1. cadmium germanium phosphide chalcopyrite, +1% biaxial strain in the (001) plane: PET-OMat-S (machine-learned potential) lowest zone-center optical phonon frequency (negative if imaginary) 63.05 cm^-1